rhombohedral HfMo2Ti2 [R-3m] was studied in r²SCAN, where its phonon contribution to the basal-plane electrical resistivity at 300 K equals 74.23 micro-ohm cm, its phonon-limited resistivity along the c axis at 300 K equals 40.06 micro-ohm cm, its electron-phonon coupling constant λ equals 0.824 and its 300 K electron mean free path equals 2.318 nm.